DFT results

1. monoclinic Rb2YUSe4 (P2/m): r2SCAN+rVV10 shifted to the HSE06 gap refractive index along the b axis at 589 nm 1.88, index of refraction at 589 nm along a principal axis tilted 4° from a 1.98, refractive index approximately perpendicular to (001) at a wavelength of 589 nm 2.25
2. triclinic C8H10N4NiO6S2 (P-1): r2SCAN+rVV10 shifted to the HSE06 gap RI at 589 nm (vibration direction 60° from b) 1.59, index of refraction at 589 nm along a principal axis tilted 32° from a 2.02, index of refraction at 589 nm for light polarized 45° from the c-axis 2.09
3. monoclinic C7H6N2 (P2_1): r2SCAN+rVV10 shifted to the HSE06 gap index of refraction at 589 nm along a principal axis tilted 13° from a 1.64, refractive index along the b axis at 589 nm 1.93, index of refraction at 589 nm for light polarized 41° from the c-axis 2.15
4. tetragonal ordered MgTe0.75Se0.25 (P-4m2): r2SCAN+rVV10 shifted to the HSE06 gap refractive index perpendicular to the c axis at 589 nm 2.35, refractive index along the c axis at 589 nm 2.37